formula & space group & system & theory & remark & result \\
\hline
Pb-doped α-PbO$_2$-type TiO$_2$ (1 Pb_Ti + 1 V_O per 16 f.u.) & - & relaxed to zero stress, lowest-energy configuration sampled, SG P1 & r²SCAN+rVV10 & not checked against measurements; the α-PbO2-type cell is partly reconstructed; the α-PbO2-type cell's phonons weren't tested & average distance from Ti to its bonded neighbors 1.934 Å; effective CN of Ti atoms 5.4; average distance from Pb to its bonded neighbors 2.373 Å; effective CN of Pb atoms 5.3 \\
dissociative electron ionisation of an isolated GeHBr molecule giving neutral GeBr, H⁺ and 2 outgoing electrons & - & - & CCSD(T)//ωB97X-D3(BJ) & not checked against measurements & thermochemical reaction threshold ΔE(0 K) 16.38 eV \\
Al$_{0.75}$Sc$_{0.25}$N (wurtzite), Si content 6.25% of cation sites, compensating cation vacancies 2.08% of cation sites & - & (0001) film, equibiaxial strain -3%, one SQS realization (Al$_{32}$Sc$_{12}$Si$_3$N$_{48}$), single polarization domain & r²SCAN & not checked against measurements & stiffness coefficient C11 355 GPa; stiffness coefficient C12 171 GPa; stiffness coefficient C13 122 GPa; stiffness coefficient C33 316 GPa; stiffness coefficient C44 80 GPa \\
dimerized Si(100) (2×1) with a monolayer of F, one on each dimer atom & - & C atom (in CO; bonded to O, and to 2 Si of the surface) of reacted CO (inserted into a surface Si-Si bond), 0.85 nm⁻² coverage & HSE06 ΔSCF on r²SCAN+rVV10 geometries & other products may be lower; less sure, as electrons probably drifted into a level that the hole pulls down & C 1s binding energy (referenced to the vacuum level of the adsorbate-free surface, calibrated to one measured line) 291.94 eV \\
bare W(110) surface & - & reaction RuCp2 → Ru(C5H5)* + C5H5* (dissociative adsorption), surface cell area 1.13 nm² & RPBE//r²SCAN+rVV10 & r2SCAN+rVV10 missed its lab check on barriers; a lower path may exist; the saddle may be that of another motion & activation energy with respect to the adsorbed reactant 1.13 eV; E$_{TS}$ − E(separated reactants) 1.72 eV; activation energy for the back reaction 4.15 eV; E$_a$,overall (largest energy increase from any state to a later one) 1.72 eV \\
Ag & Fm-3m & interstitial H at the intrinsic stacking fault on (111), relative to its lowest site in the bulk & r²SCAN (VASP) & not checked against measurements & segregation energy at a site with 6 silver neighbours, 0.0 Å from the fault centre -0.017 eV; segregation energy at a site with 4 silver neighbours, 0.6 Å from the fault centre 0.062 eV; segregation energy at a site with 6 silver neighbours, 2.4 Å from the fault centre -0.011 eV; segregation energy at a site with 6 silver neighbours, 4.8 Å from the fault centre 0.000 eV; segregation energy at a site with 4 silver neighbours, 12.4 Å from the fault centre 0.064 eV \\
aqueous cleavage of the Si-N bond of Si(OH)2-NH in the ring Si(OH)2NH(SiH2NH)3 (a cluster model of silicon nitride) by F⁻ & - & 3 extra explicit H2O, [etchant] = 1 M, associative pathway & ωB97M-V/C-PCM//B3LYP-D4 & this method missed its lab check; the change with temperature is unreliable; ωB97M-V's Si-N barriers are far below those from measured etch rates & lg(k/s⁻¹) per bond from Eyring theory at 80 °C and c(etchant) = 1 mol/L 0.4 \\
Cu & Fm-3m & step along [011] on the (100) surface, unreconstructed, one layer high, from the vicinal (11 -1 1) surface with terraces 13.9 Å wide & LDA on rescaled PBEsol geometries & the same calculation in r2SCAN+rVV10 missed its lab check & formation energy per step-edge period 170 meV; step formation energy β per unit length 68.0 meV/Å \\